First-principles data

| formula | symmetry | method | result |
|---|---|---|---|
| SrYMnSe4 | P21/m | r²SCAN+rVV10 | hole mass (along b) 0.12 m_e; hole mass (at 22° from the normal to the bc plane) 7.0 m_e; hole mass (at 10° from [10−1]) 27 m_e |
| RbTlSe2H2 | I4/m | r²SCAN+rVV10 | hole mass (in the ab plane) 0.70 m_e; hole mass (along c) 0.96 m_e |
| Ba5Sb2O2 | P4/mmm | r²SCAN+rVV10 | hole mass (in the ab plane) 0.28 m_e; hole mass (along c) 0.61 m_e |
| MnPtCl6 (manganese platinum chloride) | C2 | r²SCAN+U+rVV10 | hole mass (at 3° from [101]) 1.3 m_e; hole mass (along b) 7.0 m_e; hole mass (at 2° from [10−1]) 8.4 m_e |
| C26H34N2O4 | P1 | r²SCAN+rVV10 | hole mass (at 11° from a) 20 m_e; hole mass (at 14° from [011]) 25 m_e |
| KPuI6 | R-3 | r²SCAN+rVV10 | hole mass (in the ab plane) 8.7 m_e; hole mass (along c) 6.2 m_e |
| C18H16N6 | P21/c | r²SCAN+rVV10 | hole mass (at 4° from the normal to the bc plane) 8.7 m_e; hole mass (at 4° from c) 35 m_e |
| MgAl2B28 (magnesium aluminum boride) | P1 | r2SCAN | hole mass (at 18° from [1−1−1]) 0.65 m_e; hole mass (at 28° from [111]) 1.6 m_e; hole mass (at 9° from [01−1]) 3.0 m_e |
| Ba2AgBiO6 (barium silver bismuth oxide) | C2/m | r2SCAN | hole mass (along b) 1.3 m_e; hole mass (at 10° from c) 1.6 m_e; hole mass (at 10° from the normal to the bc plane) 3.3 m_e |
| In2S3 (indium sulfide) | Fddd | r2SCAN | hole mass (along a) 0.78 m_e; hole mass (along b) 1.8 m_e; hole mass (along c) 2.4 m_e |
| CrLiO3F | C2/m | r2SCAN | hole mass (along b) 6.0 m_e; hole mass (at 6° from a) 11 m_e |
| SnGeF6 | C2/c | r2SCAN | hole mass (at 8° from a) 3.1 m_e; hole mass (along b) 12 m_e; hole mass (at 8° from the normal to the ab plane) 13 m_e |
| KBeCrO3 (potassium beryllium chromium oxide) | P21/m | r²SCAN+U | hole mass (along b) 3.1 m_e; hole mass (at 14° from the normal to the bc plane) 16 m_e; hole mass (at 14° from c) 29 m_e |
| AlCrNbO6 (aluminum chromium niobium oxide) | P42nm | r²SCAN+U | hole mass (in the ab plane) 2.0 m_e; hole mass (along c) 3.2 m_e |
| C12H11NO3S2 | P-1 | r²SCAN+rVV10 | hole mass (at 5° from the normal to the bc plane) 2.5 m_e; hole mass (at 3° from c) 5.4 m_e; hole mass (at 20° from the normal to the ac plane) 9.0 m_e |
| RbSmP4O12 | C2/c | r2SCAN | hole mass (at 5° from c) 5.7 m_e; hole mass (at 5° from the normal to the bc plane) 25 m_e; hole mass (along b) 42 m_e |
| Rb3AuBr6 | Immm | r²SCAN+rVV10 | hole mass (along a) 2.1 m_e; hole mass (along c) 4.5 m_e; hole mass (along b) 7.1 m_e |
| Rb2KTlBr4 (rubidium potassium thallium bromide) | P2/m | r²SCAN+rVV10 | hole mass (at 8° from c) 2.6 m_e; hole mass (along b) 4.2 m_e; hole mass (at 8° from the normal to the bc plane) 5.4 m_e |
| Ni2MnSnO6 (nickel manganese tin oxide) | R3 | r²SCAN+U | hole mass (in the ab plane) 6.0 m_e; hole mass (along c) 4.5 m_e |
| TcCs2I4Br2 | C2/m | r²SCAN+rVV10 | hole mass (along b) 0.57 m_e; hole mass (at 26° from [101]) 0.95 m_e; hole mass (at 12° from [10−1]) 42 m_e |
| Mn2Sb3O5I3 | P-1 | r²SCAN+U+rVV10 | hole mass (at 6° from the normal to the bc plane) 2.5 m_e; hole mass (at 14° from c) 5.8 m_e; hole mass (at 8° from b) 25 m_e |
| K3FeO2 (potassium iron oxide) | P41212 | r2SCAN | hole mass (along c) 5.9 m_e |
| ordered Mg0.8Hg0.2S | R3m | r2SCAN | hole mass (in the ab plane) 0.72 m_e |
| Bi4Ti3O12 (bismuth titanium oxide) | Aea2 | r2SCAN | hole mass (along a) 3.0 m_e; hole mass (along c) 4.2 m_e |
| Rb2GaSb2 | Pnma | r²SCAN+rVV10 | hole mass (along a) 0.97 m_e; hole mass (along c) 4.4 m_e; hole mass (along b) 9.5 m_e |
| Cs3NbF6 (cesium niobium fluoride) | P-1 | r2SCAN | hole mass (at 6° from b) 32 m_e |
| Li2ZnSnS4 | Pc | r2SCAN | hole mass (along b) 0.88 m_e; hole mass (at 3° from a) 1.8 m_e; hole mass (at 3° from the normal to the ab plane) 2.1 m_e |
| C14H6K2O18Tb2 | P-1 | r²SCAN+rVV10 | hole mass (at 2° from a) 3.4 m_e; hole mass (at 15° from b) 17 m_e |
| Sn2Zn2Sb3As | C2 | r²SCAN+rVV10 | hole mass (at 19° from a) 0.13 m_e; hole mass (along b) 0.27 m_e; hole mass (at 19° from the normal to the ab plane) 0.86 m_e |
| NaVNH3O3 | P63 | r2SCAN | hole mass (in the ab plane) 5.5 m_e; hole mass (along c) 16 m_e |
| TlAcI (thallium actinium iodide) | P-3m1 | r²SCAN+rVV10 | hole mass (in the ab plane) 0.55 m_e; hole mass (along c) 0.81 m_e |
| GdLa2SbO7 | Imma | r2SCAN | hole mass (along a) 0.82 m_e; hole mass (along b) 2.8 m_e; hole mass (along c) 6.3 m_e |